* HfGeO4 (hafnium germanate) (Cmmm, #65): PBEsol static dielectric constant κ 20
* Ba3Al3SiGe2H3 (R3, #146): PBEsol static dielectric constant κ 20
* Ga3BP4 (P-43m, #215): PBEsol (remark: doubtful) static dielectric constant κ 13
* HfNiGe (F-43m, #216): PBEsol (remark: doubtful) static dielectric constant κ 24
* InB3N4 (P-43m): PBEsol static dielectric constant κ 13
* B1 strontium sulfide, +1.5% biaxial strain parallel to (111): PBEsol static dielectric constant κ 12 [lab value: unstrained SrS (Fm-3m): static permittivity 9.4]
* hawleyite (cadmium sulfide), +4.5% biaxial strain parallel to (001), zero out-of-plane strain: PBEsol (remark: doubtful) static dielectric constant κ 12 [lab value: unstrained CdS (P63mc): static permittivity 10]
* GaAl2SbAs2 (I-4m2, #119): PBEsol (remark: doubtful) static dielectric constant κ 14
* K4H3Cl (Pm-3m, #221): PBEsol static dielectric constant κ 10
* ZrPtGe (F-43m, #216): PW91 static dielectric constant κ 22
* BeTe (F-43m), +1.5% biaxial strain in the (001) plane: PBEsol static dielectric constant κ 9
* KCuTe (P4/nmm, #129): LDA (remark: doubtful) static dielectric constant κ 12
* Sc2GaAlN4 (R3m, #160): PBEsol static dielectric constant κ 44
* ScGaAl2N4 (P4mm, #99): PBEsol (remark: doubtful) static dielectric constant κ 43
* B6Sb5As (Cm, #8): PBEsol static dielectric constant κ 12
* YGaN2 (P-4m2, #115): PBEsol static dielectric constant κ 13
* YScAl2N4 (R-3m): PBEsol static dielectric constant κ 34
* α-cesium chloride (Pm-3m, #221), under 1.5 GPa: PBEsol static dielectric constant κ 7 [lab value: CsCl (Pm-3m) at ambient pressure: static permittivity 7.2 (infrared reflectivity oscillator fit)]
* MgCdGe2O6 (R3): PBEsol static dielectric constant κ 12
* YScInN3 (P3m1, #156): PBEsol static dielectric constant κ 45
* YAlN2 (P3m1, #156): PBEsol static dielectric constant κ 12
* LiBaAs (P63/mmc, #194): PBEsol (remark: doubtful) static dielectric constant κ 30
* InGaAlP3 (Imm2, #44): PBEsol static dielectric constant κ 13
* TiSi2C3 (I-4m2, #119): PBEsol (remark: doubtful) static dielectric constant κ 16